Calculated properties

Crystal	Symmetry	Functional	Result
Pd₅ZrMg₄	P4/mmm	r2SCAN	zz component of the Zr electric-field-gradient tensor in its principal axis system -4.04 ×10²¹ V/m²; Zr quadrupolar asymmetry parameter ηQ 0.00; Zr quadrupolar coupling magnitude 17.2 MHz; highest zero-field quadrupole resonance frequency of the Zr nuclei 5.16 MHz
FeSeO₄F	C2/c	r2SCAN+U	zz component of the Fe electric-field-gradient tensor in its principal axis system 2.05 ×10²¹ V/m²; Fe quadrupolar asymmetry parameter ηQ 0.18; zz component of the Se electric-field-gradient tensor in its principal axis system -2.79 ×10²¹ V/m²; Se quadrupolar asymmetry parameter ηQ 0.82; zz component of the F electric-field-gradient tensor in its principal axis system 11.8 ×10²¹ V/m²; F quadrupolar asymmetry parameter ηQ 0.20
CaCuAuGa2	I-4m2	r2SCAN	zz component of the Ca electric-field-gradient tensor in its principal axis system -0.22 ×10²¹ V/m²; Ca quadrupolar asymmetry parameter ηQ 0.00; Ca quadrupolar coupling magnitude 0.213 MHz; highest zero-field quadrupole resonance frequency of the Ca nuclei 0.046 MHz; zz component of the Cu electric-field-gradient tensor in its principal axis system 0.38 ×10²¹ V/m²; Cu quadrupolar asymmetry parameter ηQ 0.00
NaBa3Ru2O9	P63/mmc	r2SCAN	zz component of the Na electric-field-gradient tensor in its principal axis system 0.00 ×10²¹ V/m²; zz component of the Ru electric-field-gradient tensor in its principal axis system -5.36 ×10²¹ V/m²; Ru quadrupolar asymmetry parameter ηQ 0.00; Ru quadrupolar coupling magnitude 59.7 MHz; highest zero-field quadrupole resonance frequency of the Ru nuclei 17.9 MHz
Sn₆Au₄K	Fddd	r2SCAN	zz component of the K electric-field-gradient tensor in its principal axis system 0.88 ×10²¹ V/m²; K quadrupolar asymmetry parameter ηQ 0.07; K quadrupolar coupling magnitude 1.28 MHz; highest zero-field quadrupole resonance frequency of the K nuclei 0.639 MHz
InMg₁₅	P6̄m2	r2SCAN	zz component of the In electric-field-gradient tensor in its principal axis system 0.77 ×10²¹ V/m²; In quadrupolar asymmetry parameter ηQ 0.00; In quadrupolar coupling magnitude 14.4 MHz; highest zero-field quadrupole resonance frequency of the In nuclei 2.40 MHz
Zn₂Ba₂FrF₉	R3m	r2SCAN	zz component of the Fr electric-field-gradient tensor in its principal axis system 9.75 ×10²¹ V/m²; Fr quadrupolar asymmetry parameter ηQ 0.00
SnScTlCl₆	P312	r2SCAN+rVV10	zz component of the Tl electric-field-gradient tensor in its principal axis system 0.23 ×10²¹ V/m²; Tl quadrupolar asymmetry parameter ηQ 0.00; zz component of the Sc electric-field-gradient tensor in its principal axis system -0.135 ×10²¹ V/m²; Sc quadrupolar asymmetry parameter ηQ 0.00; Sc quadrupolar coupling magnitude 0.718 MHz; highest zero-field quadrupole resonance frequency of the Sc nuclei 0.154 MHz